When Lu substituting for Sr in CaSrN<sub>4</sub> in C2, no. 5 (substitution level 1/4) is calculated with PBEsol+U, the average DOS within approximately ±0.4 eV of the Fermi level is 0.420 states/eV per atom.
We ran optB88-vdW on Sr5As3 in P63/mcm and found that its average DOS within approximately ±0.4 eV of the Fermi level is 0.248 states/eV per atom.
We ran TM on Al<sub>4</sub>InIr<sub>5</sub> in P4/mmm, no. 123 and found that its average DOS within approximately ±0.4 eV of the Fermi level is 0.221 states/eV per atom.
We ran optB88-vdW on WMo6 in I4/mmm and found that its average DOS within approximately ±0.4 eV of the Fermi level is 0.658 states/eV per atom.
We ran HISS on Sn substituting for Ge in Rh<sub>6</sub>CaGe<sub>3</sub>Sb in P-6m2, no. 187 (substitution level 1/9) and found that its average DOS within approximately ±0.4 eV of the Fermi level is 0.249 states/eV per atom.
When Sn<sub>2</sub>TaS<sub>2</sub>Se<sub>4</sub> in P3m1, no. 156 is calculated with r2SCAN, the average DOS within approximately ±0.4 eV of the Fermi level is 0.238 states/eV per atom.
We ran LDA on InNi<sub>4</sub>Zr in F-43m, no. 216 and found that its average DOS within approximately ±0.4 eV of the Fermi level is 0.848 states/eV per atom.
We ran MGGAC on Br substituting for S (next to 3 Ti) in MoTiS<sub>2</sub>Se<sub>2</sub> in P3m1, no. 156 (substitution level 1/8) and found that its average DOS within approximately ±0.4 eV of the Fermi level is 0.310 states/eV per atom.
We ran HLE17 on Au substituting for Al (site 5 of 5) in TiAl<sub>3</sub> (titanium trialuminide) in I4/mmm, no. 139 (8.33% Au substitution) and found that its average DOS within approximately ±0.4 eV of the Fermi level is 0.537 states/eV per atom.
We ran HSE06 on Pd substituting for Au (12-fold site) in Au4AgCu2 in Pbam (1 in 16) and found that its average DOS within approximately ±0.4 eV of the Fermi level is 0.255 states/eV per atom.
When Cd substituting for Au (site 2 of 5) in Au<sub>9</sub>Ti in C2/m, no. 12 (substitution level 1/27) is calculated with PBEsol, the average DOS within approximately ±0.4 eV of the Fermi level is 0.436 states/eV per atom.
We ran HSE06 on GaCr<sub>4</sub>Nb in F-43m, no. 216 and found that its average DOS within approximately ±0.4 eV of the Fermi level is 0.350 states/eV per atom.